{"formula": "amorphous 1:2:1 indium-gallium-zinc oxide", "case": "O vacancy (charge +2)", "xc": "r2SCAN", "remark": "not checked against measurements; a learned potential made the glass; without the cell's charged background, about 0.2 eV higher per unit of positive charge; with the core hole its sign may differ; some sites aren't minima in HSE06; some sites include a lasting rearrangement of the glass", "initial-state O 1s BE shift (avg. over O within 4 Å of the defect vs. same atoms without it, avg. of 34 sites) [eV]": 0.19, "initial-state O 1s ⟨EB(with defect) − EB(without defect)⟩ over the same O atoms within 4 Å of the defect (minimum of 34 sites) [eV]": -0.02, "initial-state O 1s core-level shift (CLS) in binding energy, averaged over O within a 4 Å radius of the defect versus the same atoms in the pristine host, highest among 34 defect sites [eV]": 0.43}
{"formula": "non-crystalline In-Zn oxide of metal composition In:Zn = 1:1", "case": "O atom (bonded to 2 In and 2 Zn; 3.84 Å from the defect) at interstitial H (charge +1; as a hydroxyl; nearest metals Zn at 2.3 Å, Zn at 2.3 Å, Zn at 2.6 Å, In at 2.6 Å and In at 2.8 Å)", "xc": "HSE06 on r²SCAN geometries", "remark": "such values missed their lab check; a learned potential made the glass", "¹⁷O quadrupole coupling constant (C_Q) [MHz]": -2.18}